Calculated properties

When the ligand transfer F* + Si(CH3)3(OCH3) → OCH3* + SiF(CH3)3, which hands OCH3 to a top Zn atom (originally bonded to 4 F and 1 O) on fluorinated wurtzite ZnO(10-10), with 11.9 F per nm² (1.34 nm² cell) is calculated with r2SCAN+rVV10 (remark: the surface is metastable, as it has a lower form), the TS Bader partial charge on the reacting F atom is -0.85 e, the TS Bader partial charge on the reacting Si atom is 3.01 e and the TS Bader partial charge on the reacting O atom is -1.27 e.
We ran r2SCAN+rVV10 on polar orthorhombic (space group No. 29) HfO2 co-substituted with Al (6.25% of cation sites) and Gd (6.25% of cation sites) plus compensating O-site vacancies (3.12% of O sites) (at zero stress, one Hf28Al2Gd2O62 SQS realization, spatially uniform switching, roles of polar and spacer layers exchanged) (remark: the polar phase is strongly distorted; 4f levels left out) and found that its cell volume per cation at the saddle point is 33.31 Å³ and its calculated E_g (at the transition state) is 4.42 eV.
When Cr on Sn's site in rutile SnO2 (P42/mnm) (net spin 2 μB at charge 0 and 3 μB at charge -1) is calculated with DD-r2SCAN (remark: such values missed their lab check), the full width at half maximum of the emission band at 0 K for electron capture at charge 0 is 0.60 eV and the PL FWHM (0 K, hole capture, initial charge -1) is 0.57 eV.
When an H atom (neighbours Zn at 1.73 Å (which has 3 O), In at 1.92 Å (5 O); nearest O at 2.78 and 2.79 Å) at interstitial H (charge -1; as H on metal; nearest metals Zn at 1.7 Å, In at 1.9 Å, Zn at 2.9 Å, Zn at 3.3 Å and Zn at 3.4 Å) in amorphous In-Zn oxide (In:Zn = 1:1) is calculated with LAK on r2SCAN geometries (remark: such values missed their lab check, which had only other elements; a learned potential made the glass; usually not the lowest form at this charge; includes a lasting rearrangement of the glass), the quadrupolar coupling C_Q(²H) is 0.057 MHz and the quadrupole asymmetry parameter η is 0.26.
We ran HSE06 on aluminum-site palladium in monoclinic ordered Sc0.125Al0.875N (No. 8) (ordered-alloy cell, site 2a, N coordination number 4, mean distance to these N atoms 1.91 Å, with elemental reference states as the atomic chemical potentials) (remark: a hybrid suits this metal reservoir poorly; not checked against measurements) and found that its defect formation energy ΔH_D,q (q = -2, E_F = E_V) is 12.33 eV and its defect formation energy ΔH_D,q (q = -3, E_F = E_V) is 16.50 eV.
We ran ωB97M-V/SMD//B3LYP-D4 on the aqueous cleavage of the Si-O bond of Si(OSi(OH)3)2(OH)-OSi(OH)3 (a cluster model of SiO2) by H3PO4 (3 extra explicit H2O, [etchant] = 1 M, associative pathway) (remark: this method missed its lab check) and found that its G(product complex) − G(separated reactants) at 25 °C is 23.6 kJ/mol.
We ran PBEsol (partly with r2SCAN force constants) + T-matrix and Boltzmann transport on indium-site ruthenium in bixbyite In2O3 (No. 206) (S6-symmetric In site, charge +2, 3 unpaired electrons, free-carrier scattering excluded, 1×10²⁰ defects cm⁻³) (remark: the same calculation in r2SCAN missed its lab check on dopants that give free carriers; the defect's scattering is probably a little low; leaves out scattering by the defect's spin or reorientation; the change in the bonds probably reaches beyond the atoms calculated) and found that its k_L (T = 200 K) is 19.3 W/m-K, its k_L (T = 400 K) is 8.67 W/m-K and its k_L (T = 600 K) is 5.85 W/m-K.
When the reaction O-H* + O-La(C5H5)2* → (O)2La(C5H5)* + CpH (later ligand exchange; following O-H* + LaCp3 → O-La(C5H5)2* + CpH; the grafted La is bonded to one O and two OH of the surface) on hydroxylated hexagonal La2O3(0001) surface with 10.0 OH/nm² (cell cross-section 1.20 nm² parallel to the surface) is calculated with transition-state theory on RPBE//r2SCAN+rVV10 (remark: r2SCAN+rVV10 missed its lab check on barriers), the log10 of the rate coefficient for crossing the barrier, in s⁻¹, at 100 °C is 1.4, the log10 of the rate coefficient for crossing the barrier, in s⁻¹, at 200 °C is 3.8, the log10 of the rate coefficient for crossing the barrier, in s⁻¹, at 300 °C is 5.4 and the log10 of the rate coefficient for crossing the barrier, in s⁻¹, at 400 °C is 6.5.
When the aqueous half-reaction [Cu(C2H3O2)3(H2O)2]⁻ + e⁻ ⇌ [Cu(C2H3O2)3]²⁻ + 2 H2O (ligand, in any protonation state: acetate) is calculated with ωB97M-V/C-PCM//B3LYP-D4 with no outer waters and a literature proton hydration energy (remark: the same calculation in ωB97M-V/SMD missed its lab check), the E° vs SHE is -0.42 V.
We ran HSE06 on r2SCAN geometries on a Zn atom (bonded to 4 O at 1.95 to 2.09 Å) in amorphous ternary oxide containing indium and zinc in a mole ratio of 1 to 3 (sample 6, generated by quenching, no defect introduced) (remark: such values missed their lab check; a learned potential made the glass) and found that its ⁶⁷Zn C_Q is 48.4 MHz.
When the Al_Rh + N_i defect complex in cubic Rh (No. 225) (108-site supercell, pair separation 2.08 Å, 4 common host neighbors, N coordinated by 5 Rh) is calculated with r²SCAN (remark: not checked against measurements), the pair binding energy (positive when binding is favorable) is -0.122 eV.
When an O atom (bonded to 3 In and 1 Zn; 3.55 Å from the defect) at an O vacancy (charge +2; the missing O was bonded to 3 In and 1 Ga; nearest metals Ga at 2.3 Å, In at 2.6 Å, In at 2.6 Å, In at 2.6 Å and Zn at 2.7 Å) in amorphous multicomponent oxide with In, Ga and Zn cations in a mole ratio of 4:1:1 is calculated with r²SCAN (remark: not checked against measurements; a learned potential made the glass; without the cell's charged background, about 0.2 eV higher per unit of positive charge; with the core hole its sign may differ), the O 1s binding energy shift in the initial-state approximation, relative to the O mean in the pristine film is 1.00 eV and the O 1s binding energy shift in the initial-state approximation, relative to the same atom without the defect is 0.33 eV.
We ran HSE06 ΔSCF on r2SCAN geometries on an O atom (neighbours Ga at 1.89 Å (which has 4 O), In at 2.21 Å (4 O), In at 2.30 Å (6 O), In at 2.35 Å (4 O); 2.48 Å from the defect) at an O vacancy holding two H (charge 0; as two H on metals; the missing O was bonded to 1 In and 2 Ga; nearest metals Ga at 2.0 Å, In at 2.1 Å, Ga at 2.5 Å, In at 3.0 Å and Ga at 3.4 Å) in amorphous multicomponent oxide with In, Ga and Zn cations in a mole ratio of 2:3:1 (remark: not checked against measurements; a learned potential made the glass) and found that its E_B(O 1s) − ⟨E_B(O 1s, defect-free film)⟩ is 0.04 eV.
When the reaction Ir(EtCp)(chd)* → Ir(cyclo[CH2CHCHCHCHCH])(EtCp)* + H* on Ir(100) (chd: 1,3-cyclohexadiene) is calculated with harmonic transition-state theory on RPBE//rev-vdW-DF2, the log10 of the reaction probability per incident gas molecule at 300 °C is -11.3.
When an V atom dissolved interstitially in amorphous Ti38B25N37 (initial guess: largest voids, structure relaxed, mean across sites) is calculated with PBEsol on r2SCAN geometries (remark: the same calculation in r2SCAN missed its lab check; a learned potential made the glass; the glass settled further at some sites; single hops understate the barrier to diffusion), the minimum migration energy for one hop is 2.16 eV and the E_sol at the saddle point of the easiest hop, referenced to bulk V is 1.17 eV.
We ran binary-encounter-Bethe (BEB) theory on G0W0 levels//ωB97X-D3(BJ) on gaseous SeH(NCO) (name: hydrido(isocyanato)selenium) (remark: not checked against measurements) and found that its ⟨σ_ion v⟩ for Maxwellian electrons at kT_e = 2 eV is 2.5e-16 m³/s, its ⟨σ_ion v⟩ for Maxwellian electrons at kT_e = 3 eV is 1.9e-15 m³/s, its ⟨σ_ion v⟩ for Maxwellian electrons at kT_e = 5 eV is 1.2e-14 m³/s and its ⟨σ_ion v⟩ for Maxwellian electrons at kT_e = 10 eV is 6.1e-14 m³/s.
When the reaction Mo(C6H6)2(gas) + 4 SiHCl3(gas) ⟶ MoSi2(solid) + 2 C6H6(gas) + 2 SiCl4(gas) + 4 HCl(gas) is calculated with rev-vdW-DF2 (remark: this method missed its lab check, putting depositions too far uphill), the ΔE_el for the reaction is 0.08 eV.
When oxygen-site nitrogen next to indium-site tin in monoclinic GaInO4Zn (No. 10) (cation-ordered model, In site with 6 nearest-neighbour O averaging 2.19 Å, O site with 1 Ga and 3 In nearest neighbours averaging 2.15 Å, net spin moment 1 μB for charge +3 and 2 μB for charge +2, metastable structure for charge +2) is calculated with HSE06 (remark: it has rearranged away from the named sites; one charge is never the lowest (negative U); the pair isn't bound at some charges), the generalised configuration coordinate offset ΔQ between the +3 and +2 charge states is 7.22 amu^½ Å and the ΔR_max between charge states +3 and +2 is 0.62 Å.
We ran HSE06 ΔSCF on r2SCAN geometries on indium-site cadmium next to phosphorus-site oxygen in ZB InP (charge 0, atom: P with 3 In at 2.53 to 2.56 Å and 1 Cd at 2.54 Å, 2.5 Å from the defect) (remark: such values missed their lab check, which had only other elements; HSE06 may give another structure; one k-point can split like atoms by about 0.3 eV) and found that its change in phosphorus 2p binding energy from its perfect-crystal value is -0.24 eV.
We ran r2SCAN on r2SCAN+rVV10 geometries on an O atom (bonded to Ru, and to As and Ga of the surface) of intact adsorbed RuO4 on bare, unpassivated (110) GaAs (surface concentration Γ = 0.74 nm⁻²) (remark: partly dissociated, with a bond stretched by over 18%; a bond of the surface opens) and found that its ground-state q_Bader(O) is -1.06 e.
We ran transition-state theory with Eckart tunneling on ωB97M-V//ωB97X-D3(BJ) on the gas-phase protolysis TaBr5 + CH3SH → Ta(CH3S)Br4 + HBr (remark: this method missed its lab check on rates) and found that its log₁₀ reaction probability per collision (100 °C, high-pressure limit) is -8.5, its log₁₀ reaction probability per collision (200 °C, high-pressure limit) is -7.8, its log₁₀ reaction probability per collision (300 °C, high-pressure limit) is -7.4 and its log₁₀ reaction probability per collision (400 °C, high-pressure limit) is -7.0.
When silicon-site magnesium next to silicon-site vanadium in 4H-CSi (4H polytype, charge state -1, point group Cs) is calculated with PBEsol at r2SCAN's lattice (remark: the structure may be metastable in r2SCAN), the average Mg–C bond length over 4 bonds to the defect Mg is 2.092 Å.
We ran HSE06 on oxygen-site fluorine next to zirconium-site lanthanum in zircon (O4SiZr) (charge +1, spin 1/2, about C1 symmetry, nucleus: O with 1 Si at 1.65 Å and 1 Zr at 2.11 Å, with the most spin) (remark: the defect's images may have set the spin's place) and found that its a_iso(¹⁷O) is -58.4 MHz, its ¹⁷O dipolar hyperfine coupling T (A∥ = a_iso + 2T) is -89.8 MHz, its ¹⁷O nuclear quadrupole coupling e²Qq/h is -9.11 MHz, its η is 0.79, its Voronoi atomic spin population ρ is 0.550 electrons and its spin-up minus spin-down s occupation in the atom's PAW sphere is 0.011 electrons.
We ran r²SCAN on an O atom (bonded to 2 In and 2 Ga; 3.35 Å from the defect) at an O vacancy (charge +2; the missing O was bonded to 1 In and 2 Ga; nearest metals Ga at 2.1 Å, In at 2.1 Å, Ga at 2.2 Å, Ga at 2.6 Å and Ga at 3.4 Å) in amorphous ternary oxide containing indium and gallium in a mole ratio of 1 to 2 (remark: not checked against measurements; a learned potential made the glass; without the cell's charged background, about 0.2 eV higher per unit of positive charge; with the core hole its sign may differ) and found that its O 1s binding energy shift in the initial-state approximation, relative to the O mean in the pristine film is 0.29 eV and its O 1s binding energy shift in the initial-state approximation, relative to the same atom without the defect is -0.13 eV.